Calculated properties

Pt(111) without adsorbates, one impact of a neutral 6.8 eV Xe atom, incidence angle 45° from the surface normal, impact parameters 1.37 and 0.74 Å to two top-layer Pt atoms, slab at 0 K, depth measured from the topmost host atom, positive inward; r2SCAN molecular dynamics (remark: one trajectory, not a mean); distance from the projectile to its nearest atom (at 113.1 fs) 2.16 Å; distance from the projectile to its nearest atom (at 136.5 fs) 2.45 Å; distance from the projectile to its nearest atom (at 191 fs) 2.97 Å; distance from the projectile to its nearest atom (at 243.1 fs) 3.39 Å; distance from the projectile to its nearest atom (at 295.3 fs) 4.13 Å; distance from the projectile to its nearest atom (at 347.7 fs) 4.57 Å
bare W(100), one impact of a neutral 15 eV He atom, incident along the normal, on a line that passes 0.42 Å from W at the top and 1.76 Å from W 1.5 Å below the top, slab at 0 K, depths below the host's highest atom, negative above it; r2SCAN molecular dynamics (remark: one trajectory, not a mean); distance from the projectile to its nearest atom (at 0.5 fs) 3.50 Å; distance from the projectile to its nearest atom (at 2.9 fs) 2.85 Å; distance from the projectile to its nearest atom (at 5.3 fs) 2.21 Å; distance from the projectile to its nearest atom (at 7.8 fs) 1.58 Å; distance from the projectile to its nearest atom (at 10.5 fs) 1.12 Å; distance from the projectile to its nearest atom (at 11.9 fs) 1.23 Å